diamond cubic Si, defect pair of substitutional Ge and substitutional Pt, M_tot = 0 μ_B at q = +2, M_tot = 1 μ_B at q = +1 by HISS (remark: the pair isn't bound at some charges; such values missed their lab check) → Franck–Condon shift dFC in charge state +2, from the geometry of charge state +1 0.16 eV, mean number of phonons emitted (Huang–Rhys factor) on relaxing in charge state +2 from the charge +1 geometry 10, effective mode energy in charge state +2, one-dimensional +2/+1 configuration coordinate 16 meV, Franck–Condon shift dFC in charge state +1, from the geometry of charge state +2 0.16 eV, mean number of phonons emitted (Huang–Rhys factor) on relaxing in charge state +1 from the charge +2 geometry 10, effective mode energy in charge state +1, one-dimensional +2/+1 configuration coordinate 16 meV
wurtzite AlN (P63mc), Si on Al's site next to a vacancy of Al, net spin 2 μB at charge +2 and 3 μB at charge +1, in a metastable form at charge +2 by HSE06 (remark: may be a broken-symmetry spin state; the spin is unsure; the pair isn't bound at some charges; such values missed their lab check) → Franck–Condon shift dFC in charge state +2, from the geometry of charge state +1 0.75 eV, mean number of phonons emitted (Huang–Rhys factor) on relaxing in charge state +2 from the charge +1 geometry 12, effective mode energy in charge state +2, one-dimensional +2/+1 configuration coordinate 56 meV, Franck–Condon shift dFC in charge state +1, from the geometry of charge state +2 0.64 eV, mean number of phonons emitted (Huang–Rhys factor) on relaxing in charge state +1 from the charge +2 geometry 9.7, effective mode energy in charge state +1, one-dimensional +2/+1 configuration coordinate 55 meV
4H-SiC, defect pair of substitutional Sc on the Si site and a vacant Si site, hk configuration on Si sites, total magnetic moment 3 μ_B for q = -2 and 2 μ_B for q = -3 by HSE06 (remark: the same atoms are lower as another defect; the spin is unsure; the pair isn't bound at some charges; such values missed their lab check) → Franck–Condon shift dFC in charge state -2, from the geometry of charge state -3 0.36 eV, mean number of phonons emitted (Huang–Rhys factor) on relaxing in charge state -2 from the charge -3 geometry 9.5, effective mode energy in charge state -2, one-dimensional -2/-3 configuration coordinate 31 meV, Franck–Condon shift dFC in charge state -3, from the geometry of charge state -2 0.41 eV, mean number of phonons emitted (Huang–Rhys factor) on relaxing in charge state -3 from the charge -2 geometry 11, effective mode energy in charge state -3, one-dimensional -2/-3 configuration coordinate 32 meV